Simulation summary

MnNi6Zn (P-6m2), -2.4% [1-100] uniaxial strain by r²SCAN -> lattice constant a 4.959 Å, lattice constant c 4.089 Å, density 8.852 g/cm³, mean distance to the nearest neighbour 2.453 Å, shortest distance from Ni to its first shell of neighbours 2.433 Å, longest distance from Ni to its first shell of neighbours 2.623 Å
ZnAlInS2Te2 (C2) by PET-MAD-S 1.6 (machine-learned potential) -> formation energy -0.8 eV per atom